First-principles data

theta-Al2O3 (C2/m), F on O's site next to F on O's site, charge +1, spin 1/2, on the O site with 3 Al at a mean 1.83 Å and the O site with 3 Al at a mean 1.79 Å, about C1 symmetry, nucleus: Al with 3 O at 1.75 to 1.80 Å and 1 F at 1.98 Å, 2.71 Å from the atom with the most spin
functional: HSE06
remark: this charge is never the stable one; the isotropic part lacks core polarization
principal ²⁷Al hyperfine value (smallest in size): 339 MHz
principal ²⁷Al hyperfine value (middle in size): 339 MHz
principal ²⁷Al hyperfine value (largest in size): 405 MHz